We ran r2SCAN on V2Co2Pt [P4/mbm] and found that its mean atomic volume is 12.2 A^3/atom.
When IrRhNi2 [I-4m2] is calculated with r2SCAN, the mean atomic volume is 12.3 A^3/atom.